DFT results

ordered Cs₀.₇₅Rb₀.₂₅Cl (space group Cmmm, No. 65) (Cmmm-type order, 42% pairs of dissimilar atoms) was studied in PET-OMat-S (machine-learned potential), where its total energy with respect to the Cmmm configuration with 33% unlike-atom pairs equals 0.686 meV per atom.